Calculated properties

At the level of a mean-field microkinetic model on RPBE//rev-vdW-DF2 (worse than guessing on published processes), thermal ALD of TiSi on Si-terminated TiSi(210) (axes b < c < a) from Ti(CH3)2Cp2, then SiH2Cl2 (doses: 10 Pa for 2 s then 100 Pa for 10 s, with 5 s purges) (remark: this model missed its lab check; growth from the precursor alone may be false; the model has no sink for the precursor's carbon, so any that stays limits growth; some by-products' volatility is assumed; no growth of TiSi; that may be false, as this functional puts deposition too far uphill) shows a net growth per cycle (GPC) of Si at 400 °C of 0.00 atoms/nm² and a net growth per cycle (GPC) of Ti at 400 °C of 0.00 atoms/nm².
At the level of a mean-field microkinetic model on r²SCAN+rVV10//rev-vdW-DF2 (worse than guessing on published processes), thermal atomic layer deposition of Ti₅Si₃ on the Si/Ti-terminated Ti₅Si₃(0001) surface using Ti(CH₃CH(CH₃)O)_4 followed by SiH₃CH₃ (doses: 10 Pa for 2 s then 100 Pa for 10 s, with 5 s purges) (remark: this model missed its lab check; the model has no sink for the precursor's carbon, so any that stays limits growth; saturation is unsure, as dense layers rebuild the surface; no growth of Ti5Si3, with solid SiC favoured; that may be false, as this functional puts deposition too far uphill) shows a net growth per cycle (GPC) of Si at 400 °C of 0.00 atoms/nm² and a net growth per cycle (GPC) of Ti at 400 °C of 0.00 atoms/nm².
At the level of a mean-field microkinetic model on RPBE//rev-vdW-DF2 (worse than guessing on published processes), thermal ALD of TiSi₂ by sequential Ti(CH₃)Cl₃ and then Si₂H₆ exposures on Si/Ti-terminated C54-type TiSi₂(131) (axes ordered a < b < c) (doses: 10 Pa for 2 s then 100 Pa for 10 s, with 5 s purges) (remark: this model missed its lab check; growth from the precursor alone may be false; the model has no sink for the precursor's carbon, so any that stays limits growth; saturation is unsure, as dense layers rebuild the surface; no growth of TiSi2, with solid C favoured; that may be false, as this functional puts deposition too far uphill) shows a net growth per cycle (GPC) of Si at 100 °C of 0.00 atoms/nm², a net growth per cycle (GPC) of Ti at 100 °C of 0.00 atoms/nm², a net growth per cycle (GPC) of Si at 200 °C of 0.013 atoms/nm², a net growth per cycle (GPC) of Ti at 200 °C of 0.0063 atoms/nm², a net growth per cycle (GPC) of Si at 300 °C of 0.00 atoms/nm² and a net growth per cycle (GPC) of Ti at 300 °C of 0.00 atoms/nm².
At the level of a mean-field microkinetic model on rev-vdW-DF2 (worse than guessing on published processes), WSi₂ on Si-terminated tetragonal WSi₂(112) (thermal ALD, pulse order: W((CH₃)₃CN)2(N(CH₃)₂)2, SiH₄) (doses: 10 Pa for 2 s then 100 Pa for 10 s, with 5 s purges) (remark: this model missed its lab check; growth from the precursor alone may be false; the model has no sink for the precursor's carbon, so any that stays limits growth; saturation is unsure, as dense layers rebuild the surface; no growth of WSi2, with solid Si3N4 favoured; that may be false, as this functional puts deposition too far uphill) shows a net growth per cycle (GPC) of Si at 200 °C of 0.00 atoms/nm² and a net growth per cycle (GPC) of W at 200 °C of 0.00 atoms/nm².
At the level of a mean-field microkinetic model on RPBE//rev-vdW-DF2 (worse than guessing on published processes), thermal ALD of ZrSi2 on Si-terminated ZrSi2(021) (axes c < a < b) from ZrCpCl3, then SiH4, then H2 (doses: 10 Pa for 2 s then 100 Pa for 10 s then 100 Pa for 10 s, with 5 s purges) (remark: this model missed its lab check; the model has no sink for the precursor's carbon, so any that stays limits growth; no growth of ZrSi2; that may be false, as this functional puts deposition too far uphill) shows a net growth per cycle (GPC) of Si at 100 °C of 0.00 atoms/nm², a net growth per cycle (GPC) of Zr at 100 °C of 0.00 atoms/nm², a net growth per cycle (GPC) of Si at 200 °C of 0.00 atoms/nm², a net growth per cycle (GPC) of Zr at 200 °C of 0.00 atoms/nm², a net growth per cycle (GPC) of Si at 300 °C of 0.0059 atoms/nm² and a net growth per cycle (GPC) of Zr at 300 °C of 0.00 atoms/nm².
According to a mean-field microkinetic model on rev-vdW-DF2 (worse than guessing on published processes), thermal ABC-type ALD of CoSi (A = CoH(PF₃)₄, B = Si₂Cl₆, C = H₂) on Co/Si-terminated CoSi(100) (doses: 10 Pa for 2 s then 100 Pa for 10 s then 100 Pa for 10 s, with 5 s purges) (remark: this model missed its lab check; growth from the precursor alone may be false; some by-products' volatility is assumed; no growth of CoSi, with solid CoP favoured; that may be false, as this functional puts deposition too far uphill) has a net growth per cycle (GPC) of Si at 100 °C of 0.026 atoms/nm².